First-principles data

* H-terminated 4H-SiC(000-1) (one H per top C) with 3.1 H per nm² replaced by Cl, 0.98 nm² slab cell: r²SCAN+rVV10 (remark: on the hexagonally stacked one of this polytype's two terraces) mean Bader charge (added Cl bonded to 1 C) -0.32 e, mean Cl-C bond length (added Cl bonded to 1 C) 1.833 Å